The (10-10) surface of wurtzite MgTe (P63mc) (4.0 Å film) was studied in PBE (remark: doubtful: it includes the strain energy of another functional's geometry), where its surface formation energy equals 0.28 J m⁻².
Within r2SCAN, C on the N site (C_N) in GeSi₂N₄ (I4₁/amd, #141) (1 in 16) is found to have a theoretical maximum bandgap in the neighbourhood of the Fermi energy of 2.817 eV and a theoretical occupied-unoccupied gap of 0.000 eV.